{"compound": "Cs2Pb2Cl5F", "space_group": "No. 38", "method": "PBEsol+D3(BJ)", "hole effective mass mh* harmonically averaged over directions [mₑ]": 0.288}